{"compound": "Se", "space_group": "#152", "method": "PBEsol", "remark": "doubtful", "aggregate compressional wave velocity V_P [km/s]": 3.184, "isotropic aggregate V_S [km/s]": 1.898, "Debye temperature derived from elastic moduli [K]": 216.9, "experiment": "longitudinal speed of sound 3350 m/s (293 K), Debye temperature 151.7 K (hexagonal, calorimetric); Se (amorphous): transverse speed of sound 0.96 km/s (290 K)"}
{"compound": "SnHgSeTe", "space_group": "Pm", "method": "LDA", "bulk modulus [GPa]": 47}
{"compound": "SnAs", "space_group": "#225", "system": "in the SnSb lattice", "method": "optB86b-vdW", "single-crystal elastic constant C44 [GPa]": 21.32, "Voigt-Reuss-Hill Poisson ratio ν_VRH": 0.141, "aggregate compressional wave velocity V_P [km/s]": 3.095, "isotropic aggregate V_S [km/s]": 2.000, "Debye temperature derived from elastic moduli [K]": 212.4}
{"compound": "LiS", "space_group": "#194", "method": "PBEsol", "hole effective mass (harmonic mean over directions) [m₀]": 0.786}
{"compound": "cubic SrTiO3", "space_group": "#221", "system": "-0.8% equibiaxial strain in (001)", "method": "PBE", "crystal density [g/cm³]": 5.032, "average nearest-neighbour interatomic distance [angstrom]": 2.122, "minimum first-shell distance around O [angstrom]": 1.955, "longest O bond length in the first coordination shell [angstrom]": 1.981, "out-of-plane strain normal to (001) [%]": 0.514, "experiment": "unstrained SrTiO3 (Pm-3m): density 5.1 g/cm³"}
{"compound": "PdCo2RuGe2", "space_group": "#187", "system": "5 GPa", "method": "PET-OMat-S (machine-learned potential)", "atomic volume [Å^3/atom]": 13.0}
{"compound": "TiCu", "space_group": "#166", "method": "PET-OMat-S (machine-learned potential)", "single-crystal elastic constant C11 [GPa]": 134.7, "single-crystal elastic constant C12 [GPa]": 87.72, "single-crystal elastic constant C13 [GPa]": 88.43, "single-crystal elastic constant C33 [GPa]": 214.8, "single-crystal elastic constant C44 [GPa]": 35.41}
{"compound": "Mg3CdZn2S6", "space_group": "#6", "method": "HSE06@PBE", "calculated smallest direct gap [eV]": 3.218}
{"compound": "AlCu", "space_group": "#123", "method": "PBE", "bulk modulus [GPa]": 111}
{"compound": "Sr2HfSnO6", "space_group": "#225", "method": "HSE06@PBE", "calculated bandgap energy [eV]": 5.81}
{"compound": "CaCd2As2", "space_group": "#164", "system": "+1.5% equibiaxial strain in (0001)", "method": "PBE", "out-of-plane strain normal to (0001) [%]": -1.025}
{"compound": "ordered Ta0.25Nb0.75W", "space_group": "#65", "method": "PET-MAD-S 1.6 (machine-learned potential)", "atomic volume [Å^3/atom]": 17.0}
{"compound": "ZnSiN2", "space_group": "#187", "method": "PBE", "electronic DOS in a window of about ±0.2 eV centered on the Fermi energy [states/eV per atom]": 0.273, "Fermi-surface average of v_F [10⁵ m/s]": 5.152}
{"compound": "YMn6Sn6", "space_group": "#191", "system": "under uniaxial strain of +2.4% in the [0001] direction", "method": "PW91", "net magnetic moment μ [μB/atom]": 1.04}
{"compound": "Mg3ZnO4", "space_group": "R-3m", "system": "at 3 GPa", "method": "SevenNet-l3i5 (machine-learned potential)", "atomic volume [Å^3/atom]": 9.6}
{"compound": "Gd4Ni3C5", "space_group": "C2/m", "method": "PBE+U", "formation energy per atom [eV per atom]": -0.28}
{"compound": "ordered Sn0.5Si0.5O2", "space_group": "#65", "method": "revPBE", "calculated smallest direct gap [eV]": 2.161}
{"compound": "Co2PtPd", "space_group": "#99", "system": "-1.2% equibiaxial strain in (110)", "method": "SevenNet-l3i5 (machine-learned potential)", "average in-plane stress (σ_xx + σ_yy)/2 (tensile > 0) [GPa]": -2.573}
{"compound": "MoSiC2", "space_group": "#156", "system": "P3m1 atomic arrangement with 38% mixed pairs", "method": "PBEsol", "electronic DOS in a window of about ±0.4 eV centered on the Fermi energy [states/eV per atom]": 0.428}
{"compound": "cubic double perovskite Ba2YNbO6", "method": "mBJ", "remark": "doubtful", "hole effective mass (harmonic mean over directions) [m₀]": 1.684}
{"compound": "WO2", "space_group": "#14", "system": "in the TiO2 lattice", "method": "HSE06", "calculated bandgap energy [eV]": 0.00}
{"compound": "Pb2FeSnO6", "space_group": "P4/mmm", "method": "LDA", "net magnetic moment μ [μB/atom]": 0.35}
{"compound": "vacancy-ordered double perovskite Cs2TeCl6", "system": "2 GPa", "method": "r2SCANh", "calculated smallest direct gap [eV]": 3.486}
{"compound": "MnCoIn", "space_group": "#216", "method": "PBEsol", "net magnetic moment μ [μB/atom]": 1.47}